Simulation summary

* Al4As3Bi (P-43m): r2SCAN meta-GGA energy of formation -0.42 eV/atom
* CaMg2Pt3 (P4/mmm): HSE06 hybrid DFT energy of formation -0.90 eV/atom
* TaTiSi4 (Cm): rev-vdW-DF2 (remark: doubtful: it includes the strain energy of another functional's geometry) energy of formation -0.09 eV/atom
* RbNbS3 (Cmc21): PET-OMat-S (machine-learned potential) energy of formation -1.08 eV/atom
* Ta2Ru (I4/mmm): r2SCAN meta-GGA energy of formation -0.33 eV/atom
* Ag4In (I4/m): HSE06 hybrid DFT energy of formation -0.06 eV/atom
* Ru4Al3Si (Pmmm): HSE06 hybrid DFT energy of formation -0.89 eV/atom
* MgHfZn (P4/nmm): r2SCAN meta-GGA energy of formation -0.12 eV/atom
* MgSc2Zr (P4mm): DFT (PBEsol) energy of formation 0.01 eV/atom
* Ga2O3 (R3m): PBEsol+D3(BJ) (remark: doubtful: it includes the strain energy of another functional's geometry) energy of formation -1.86 eV/atom; vs experimental value: Ga2O3 (C2/m): formation enthalpy = -261 kcal/mol (298 K)
* Cs2PbH4 (I4/mmm): r2SCAN meta-GGA energy of formation -0.06 eV/atom
* FrCsTiCl6 (F-43m): DFT (PBEsol) energy of formation -1.92 eV/atom
* InGa5PAs5 (Pmm2): PET-OMat-S (machine-learned potential) energy of formation -0.31 eV/atom
* Ta2Pd (P4/nmm): MACE-MPA-0 (machine-learned potential) energy of formation -0.29 eV/atom
* In5Ga2Sb3As4 (R3m): DFT (PBEsol) energy of formation -0.13 eV/atom
* Cd5HgZn2Te8 (P3m1): r2SCAN meta-GGA energy of formation -0.50 eV/atom
* Ge2Zn3O5 (Cm): r2SCAN meta-GGA energy of formation -1.33 eV/atom
* La3AgN3 (P4/mmm): HSE06 hybrid DFT (remark: doubtful: it includes the strain energy of another functional's geometry) energy of formation -1.07 eV/atom
* AlPdNiIn (F-43m): SevenNet-l3i5 (machine-learned potential) energy of formation -0.46 eV/atom
* LiMoOsGa (F-43m): PET-MAD-S 1.6 (machine-learned potential) energy of formation -0.16 eV/atom
* YCoAl2 (Cmcm): r2SCAN meta-GGA energy of formation -0.51 eV/atom
* Ag2CdSnSTe3 (Cm): rev-vdW-DF2 (remark: doubtful: it includes the strain energy of another functional's geometry) energy of formation -0.20 eV/atom
* Mo2RuIr5Al4 (I4/mmm): HSE06 hybrid DFT energy of formation -0.85 eV/atom
* Pb3CdSe2Te2 (R3m): DFT (PBEsol) energy of formation -0.42 eV/atom